We ran PBEsol on the (100) surface of Hf4RhPd in Cmmm (9.2 Å film) and found that its calculated energy band gap is 0.00 eV.
We ran HSE06 on Al₄CuRh₅ in P4/mmm, #123 and found that its calculated energy band gap is 0.00 eV.
When a 2D slab of OsOCl₂ in Immm, #71 (2 layers) is calculated with HSE06+D3(BJ), the calculated energy band gap is 0.00 eV.
When Ir3PtB8 in Fmm2 is calculated with PBEsol, the calculated energy band gap is 0.00 eV.